1. Gd₈BiAl₇O₂₄ in P1̄, No. 2, (023̄)-oriented surface: r2SCAN ionization potential 5.77 eV
2. Ag₂MgTe₂ in P3̄m1, No. 164, (101̄1)-oriented surface: r2SCAN+rVV10 ionization potential 5.01 eV
3. CaNi₂F₆ in P3̄1m, No. 162, (101̄1)-oriented surface: r2SCAN ionization potential 6.53 eV
4. Pb₂Te₃ in C2/c, No. 15, (111̄)-oriented surface: r2SCAN+rVV10 ionization potential 4.47 eV
5. Sr₃Bi₂O in Pbam, No. 55, (010)-oriented surface: r2SCAN ionization potential 1.80 eV
6. LaGeSe3 in P21/c, (10-2) surface: r2SCAN+rVV10 ionization potential 5.33 eV
7. MgIn₂GeN₄ in Pc, No. 7, (010)-oriented surface: r2SCAN+rVV10 ionization potential 4.97 eV
8. KSH in P21/m, (001) surface: r2SCAN+rVV10 ionization potential 4.83 eV
9. erniggliite (Tl₂SnAs₂S₆), (0001)-oriented surface: r2SCAN+rVV10 ionization potential 5.25 eV
10. NaGeSbO₅ in C2/c, No. 15, (100)-oriented surface: r2SCAN+rVV10 ionization potential 6.90 eV
11. SrPbGeO4 in P212121, (010) surface: r2SCAN ionization potential 6.18 eV
12. Al₂Ge₂O₇ in C2/c, No. 15, (111̄)-oriented surface: r2SCAN ionization potential 8.10 eV
13. K₂Mo₃O₁₀ in C2/c, No. 15, (110)-oriented surface: r2SCAN ionization potential 7.35 eV
14. Cs₃Mg₂Cl₇ in I4/mmm, No. 139, (001)-oriented surface: r2SCAN+rVV10 ionization potential 6.01 eV
15. Ag2MgGeO4 in Pc, (010) surface: r2SCAN ionization potential 5.39 eV
16. orthorhombic AgInS₂, (010)-oriented surface: r2SCAN+rVV10 ionization potential 6.03 eV
17. KLuO₂ in R3̄m, No. 166, (101̄4)-oriented surface: r2SCAN+rVV10 ionization potential 3.89 eV
18. CdSb-type ZnAs, (111)-oriented surface: r2SCAN ionization potential 4.57 eV
19. Ruddlesden-Popper SrLa₂Al₂O₇, (001)-oriented surface: r2SCAN ionization potential 4.26 eV
20. CuMnO₃ in P1̄, No. 2, (001)-oriented surface: r2SCAN ionization potential 6.17 eV
21. NdZnPO in R3̄m, No. 166, (0001)-oriented surface: r2SCAN (remark: 4f levels left out) ionization potential 4.71 eV
22. Rb2LiPO4 in Cmc21, (010) surface: r2SCAN+rVV10 ionization potential 4.03 eV
23. chalcopyrite ZnSnAs₂ in I4̄2d, No. 122, (110)-oriented surface: r2SCAN+rVV10 ionization potential 5.08 eV
24. Ga₃(NO₂)₄(NO₃)₁₆As in I4̄, No. 82, (100)-oriented surface: r2SCAN+rVV10 ionization potential 6.56 eV